Simulation summary

PBEsol ΔSCF on r2SCAN geometries predicts that the H–H complex (H<sub>i</sub>–H<sub>i</sub>) in cubic Y<sub>2</sub>O<sub>3</sub> (charge 0, atom: Y with 6 O at 2.18 to 2.64 Å, 3.6 Å from the defect) (remark: such values missed their lab check, which had only other elements) has an Y 3d binding energy shift with respect to the corresponding site in the pristine bulk of 0.35 eV and a ΔE<sub>B</sub>(Y 3d) relative to the perfect-crystal Y site average of 0.32 eV.